{"compound": "W₇₂Ti₂₂Co₆ glass", "method": "DFT-r2SCAN", "remark": "a learned potential made the glass", "mass per unit volume [g/cm³]": 15.04, "average coordination number": 12.8, "mean bond length [Å]": 2.868, "formation energy relative to the pure elements [eV atom⁻¹]": 0.279}
{"compound": "amorphous Ge9Se67S24", "method": "r2SCAN+rVV10", "remark": "a learned potential made the glass", "mass per unit volume [g/cm³]": 3.711, "modulus of elasticity [GPa]": 11.8, "average coordination number": 2.18, "mean bond length [Å]": 2.301, "formation energy relative to the pure elements [eV atom⁻¹]": 0.00786}
{"compound": "amorphous Ge22As7Te71", "method": "r2SCAN+rVV10", "remark": "a learned potential made the glass", "mass per unit volume [g/cm³]": 5.339, "modulus of elasticity [GPa]": 18.6, "average coordination number": 2.59, "mean bond length [Å]": 2.679, "formation energy relative to the pure elements [eV atom⁻¹]": 0.0804}
{"compound": "Ge₃₅Te₄₆Se₁₉ glass", "method": "r2SCAN+rVV10", "remark": "a learned potential made the glass", "mass per unit volume [g/cm³]": 5.087, "modulus of elasticity [GPa]": 21.5, "average coordination number": 2.72, "mean bond length [Å]": 2.580, "formation energy relative to the pure elements [eV atom⁻¹]": -0.0170}
{"compound": "Ga₁₅Sb₁₃Te₇₂ glass", "method": "r2SCAN+rVV10", "remark": "a learned potential made the glass", "mass per unit volume [g/cm³]": 5.652, "modulus of elasticity [GPa]": 21.7, "average coordination number": 2.78, "formation energy relative to the pure elements [eV atom⁻¹]": -0.0808}
{"compound": "amorphous Si17S66Se17", "method": "r2SCAN+rVV10", "remark": "a learned potential made the glass", "mass per unit volume [g/cm³]": 2.281, "modulus of elasticity [GPa]": 10.3, "average coordination number": 2.34, "mean bond length [Å]": 2.148, "formation energy relative to the pure elements [eV atom⁻¹]": -0.261}
{"compound": "Co₅₆Si₁₉B₁₅Cr₁₀ glass", "method": "DFT-r2SCAN", "remark": "a learned potential made the glass", "mass per unit volume [g/cm³]": 7.277, "average coordination number": 11.9, "mean bond length [Å]": 2.438, "formation energy relative to the pure elements [eV atom⁻¹]": -0.0822}
{"compound": "amorphous Co55B29Ta16", "method": "DFT-r2SCAN", "remark": "a learned potential made the glass", "mass per unit volume [g/cm³]": 10.45, "average coordination number": 11.8, "mean bond length [Å]": 2.432, "formation energy relative to the pure elements [eV atom⁻¹]": -0.112}
{"compound": "64.8HfO₂–25.3SiO₂–9.9Y₂O₃ glass (mol%)", "method": "r2SCAN+rVV10", "remark": "a learned potential made the glass", "mass per unit volume [g/cm³]": 7.059, "modulus of elasticity [GPa]": 126, "average cation coordination": 5.86, "mean bond length [Å]": 2.073, "formation energy relative to the pure elements [eV atom⁻¹]": -3.56}
{"compound": "42.9In₂O₃–45.7ZnO–11.4SnO₂ glass (mol%)", "method": "r2SCAN+rVV10", "remark": "a learned potential made the glass", "mass per unit volume [g/cm³]": 6.504, "modulus of elasticity [GPa]": 99.0, "average cation coordination": 5.08, "mean bond length [Å]": 2.101, "formation energy relative to the pure elements [eV atom⁻¹]": -1.70}
{"compound": "37.9Al₂O₃–33.1ZrO₂–22.1SiO₂–6.9HfO₂ glass (mol%)", "method": "r2SCAN+rVV10", "remark": "a learned potential made the glass", "mass per unit volume [g/cm³]": 4.019, "modulus of elasticity [GPa]": 127, "average cation coordination": 5.01, "mean bond length [Å]": 1.900, "formation energy relative to the pure elements [eV atom⁻¹]": -3.30}
{"compound": "amorphous Al80Ba10Ti10 oxide", "method": "r2SCAN+rVV10", "remark": "a learned potential made the glass", "mass per unit volume [g/cm³]": 3.576, "modulus of elasticity [GPa]": 123, "average cation coordination": 5.02, "mean bond length [Å]": 2.007, "formation energy relative to the pure elements [eV atom⁻¹]": -3.26}
{"compound": "amorphous Mo76Si24", "method": "DFT-r2SCAN", "remark": "a learned potential made the glass", "mass per unit volume [g/cm³]": 8.699, "average coordination number": 12.5, "mean bond length [Å]": 2.813, "formation energy relative to the pure elements [eV atom⁻¹]": 0.00386}
{"compound": "94.2HfO₂–5.8Nb₂O₅ glass (mol%)", "method": "r2SCAN+rVV10", "remark": "a learned potential made the glass", "mass per unit volume [g/cm³]": 9.042, "modulus of elasticity [GPa]": 142, "average cation coordination": 6.51, "mean bond length [Å]": 2.100, "formation energy relative to the pure elements [eV atom⁻¹]": -3.62}
{"compound": "73.4SiO₂–14.6B₂O₃–12P₂O₅ glass (mol%)", "method": "r2SCAN+rVV10", "remark": "a learned potential made the glass", "mass per unit volume [g/cm³]": 2.207, "modulus of elasticity [GPa]": 46.7, "average cation coordination": 3.81, "mean bond length [Å]": 1.560, "formation energy relative to the pure elements [eV atom⁻¹]": -2.71}
{"compound": "73.4ZrO₂–15.8Ta₂O₅–10.8Nb₂O₅ glass (mol%)", "method": "r2SCAN+rVV10", "remark": "a learned potential made the glass", "mass per unit volume [g/cm³]": 5.989, "modulus of elasticity [GPa]": 116, "average cation coordination": 6.25, "mean bond length [Å]": 2.074, "formation energy relative to the pure elements [eV atom⁻¹]": -3.34}